First-principles data

Al₂Cu₂Se₃Te (space group C2) (-0.8% uniaxial strain along [100]) was studied in PET-OMAD-S (machine-learned potential), where its energy relative to the unstrained structure equals 0.257 meV atom⁻¹ and its applied uniaxial stress (σ > 0 for tension) equals -0.452 GPa.
Sc₂Ge₂Te₅ (space group P3̄m1) (-2.4% biaxial strain in the (0001) plane) was studied in rev-vdW-DF2, where its energy relative to the unstrained structure equals 9.203 meV atom⁻¹ and its mean in-plane stress (negative in compression) equals -2.178 GPa.
Within DFT-PBEsol, Zn₅SSe₃Te (space group Imm2) (-1.5% biaxial strain in the (001) plane) is found to have an energy relative to the unstrained structure of 2.757 meV atom⁻¹ and a mean in-plane stress (negative in compression) of -1.182 GPa.
Ge₂SiC (space group P4̄m2) (-1% biaxial strain in the (001) plane) was studied in PET-MAD-S 1.6 (machine-learned potential), where its energy relative to the unstrained structure equals 1.788 meV atom⁻¹ and its mean in-plane stress (negative in compression) equals -1.803 GPa.